DFT results

[r²SCAN+rVV10] B2H6 adsorbed on bare monoclinic ZrO2(-111), coverage 0.75 per nm², intact (remark: at best metastable, as a reacted form is lower in r2SCAN+rVV10): shortest bond from adsorbate H to surface Zr = 2.38 Å, largest change in B-H bond length on adsorption = 0.011 Å